| crystal | space group | theory | calculated smallest direct gap [eV] |
|---|---|---|---|
| InBAlAs3 | Imm2 | HSE06 | 0.898 |